According to r²SCAN-D4/SMD//B3LYP-D4, the aqueous cleavage of the Cd-S bond of Cd(OH)(H2O)2-SH (a cluster model of CdS) by HF (3 further explicit waters, etchant at 1 mol/L, a path on which the metal first binds the new group) (remark: this method missed its lab check; includes the metal's uptake of water; the metal may hold too few waters) has a Gibbs free energy of association of the separated reactants into the reactant complex at 25 °C of -42.6 kJ mol⁻¹, a Gibbs energy of activation Δ‡G for TS1 measured from the isolated reactants (formation of the Cd-F bond, 25 °C) of -33.0 kJ mol⁻¹, a G_rel of the intermediate after coordination of a new non-water ligand to the metal and before bond cleavage (25 °C, reference: separated reactants) of -43.5 kJ mol⁻¹, a free energy of the second transition state (Cd–S bond breaking) relative to the isolated reactants at 25 °C of 17.3 kJ mol⁻¹ and a relative Gibbs energy of the post-reaction complex (25 °C, separated reactants as zero) of 9.5 kJ mol⁻¹.
According to ωB97M-V/SMD//B3LYP-D4, the aqueous cleavage of the Al-N bond of AlF2(H2O)-NHAl(OH)2(H2O) (a cluster model of AlN) by H2O2 (keeping its O-O bond) (3 further explicit waters, etchant at 1 mol/L, a path on which the metal first binds the new group) (remark: this method missed its lab check; includes the metal's uptake of water; the metal may hold too few waters; forms with a further bridge, which can be much lower, were left out) has a Gibbs free energy of association of the separated reactants into the reactant complex at 25 °C of -20.9 kJ mol⁻¹, a Gibbs energy of activation Δ‡G for TS1 measured from the isolated reactants (formation of the Al-O bond, 25 °C) of 12.6 kJ mol⁻¹, a G_rel of the intermediate after coordination of a new non-water ligand to the metal and before bond cleavage (25 °C, reference: separated reactants) of -10.7 kJ mol⁻¹, a Gibbs free energy of TS2 (Al–N bond cleavage with H transfer) relative to the separated reactants at 25 °C of 43.1 kJ mol⁻¹ and a relative Gibbs energy of the post-reaction complex (25 °C, separated reactants as zero) of -52.7 kJ mol⁻¹.
At the ωB97M-V/C-PCM//B3LYP-D4 level, the aqueous cleavage of the Si-N bond of Si(NH2)2(OH)-NHSiH3 (a cluster model of silicon nitride) by OH⁻ (6 further explicit waters, etchant at 1 mol/L, associative path) (remark: this method missed its lab check) shows a Gibbs free energy of association of the separated reactants into the reactant complex at 25 °C of 9.4 kJ mol⁻¹, an activation free energy ΔG‡ from the isolated reactants to TS1 at 25 °C (H transfer with formation of the Si-O bond) of 59.2 kJ mol⁻¹, a free-energy difference at 25 °C (first intermediate, an adduct, minus separated reactants) of 29.7 kJ mol⁻¹, a free energy of the hydrogen-transfer transition state TS2 with respect to the isolated reactants at 25 °C of 52.6 kJ mol⁻¹, a ΔG(separated reactants → adduct Int2) at 25 °C of 13.9 kJ mol⁻¹ and a Gibbs free energy of the third intermediate (adduct) relative to the separated reactants at 25 °C of 3.2 kJ mol⁻¹.
At the LC-ωPBE-D3(BJ)/SMD//B3LYP-D4 level, the cleavage of the In–N bond by HCl in water for the In(OH)₂(H₂O)-NH₂ cluster model of InN (3 further explicit waters, etchant at 1 mol/L, its parts already together, a path on which the metal first binds the new group) (remark: this method missed its lab check; includes the metal's uptake of water; the metal may hold too few waters) shows a Gibbs free energy of association of the separated reactants into the reactant complex at 25 °C of -52.7 kJ mol⁻¹, a Gibbs energy of activation Δ‡G for TS1 measured from the isolated reactants (formation of the In-Cl bond, 25 °C) of -31.2 kJ mol⁻¹, a G_rel of the intermediate after coordination of a new non-water ligand to the metal and before bond cleavage (25 °C, reference: separated reactants) of -74.3 kJ mol⁻¹, a free energy of the second transition state (In–N bond breaking) relative to the isolated reactants at 25 °C of -23.4 kJ mol⁻¹ and a relative Gibbs energy of the post-reaction complex (25 °C, separated reactants as zero) of -51.0 kJ mol⁻¹.